Computed values

At the PBEsol+SOC level, cubic Gd3GaC (Pm-3m) shows a net magnetic moment of 4.2 μB per atom.
According to OFR2, tetragonal FeCo2PdN (P4/mmm) (applied [110]–[001] shear of +1.12%) has a net magnetic moment of 1.2 μB per atom.
According to HSE06, Sr2FeO2F2 (I4/mmm) (-2.4% uniaxial strain along [110]) has a net magnetic moment of 0.6 μB per atom.
At the mBEEF level, rhombohedral Ce2TeH4 (R-3m) shows a net magnetic moment of 0.3 μB per atom.
According to r2SCAN, hexagonal VCrIr3Fe3 (P-6m2) (remark: doubtful: two programs disagree under PBEsol) has a net magnetic moment of 0.6 μB per atom.
At the HSE06 level, monoclinic Cr2GaC (C2/m) shows a net magnetic moment of 1.4 μB per atom.
At the PBEsol level, rhombohedral CdCrF6 (R-3) shows a net magnetic moment of 0.2 μB per atom.
According to r2SCAN, MnB2 (Cmmm) (remark: not the ground state) has a net magnetic moment of 1.0 μB per atom. When MnB2 (AlB2 type, P6/mmm) is measured, the saturation moment per atom is 0.0833 μB (bulk magnetic measurements).
According to r2SCAN, tetragonal Fe5NiGa2 (I4/mmm) has a net magnetic moment of 1.6 μB per atom.
According to LDA+U, trigonal CsNaMoCl6 (P312) has a net magnetic moment of 0.2 μB per atom.
According to LDA, tetragonal LaPdMnGe2 (I-4m2) (ε_biax = +2% in the (110) plane) has a net magnetic moment of 0.7 μB per atom.
According to r2SCAN, CoNi2Ga (P4/mmm) (-3% uniaxial strain along [001]) has a net magnetic moment of 0.5 μB per atom.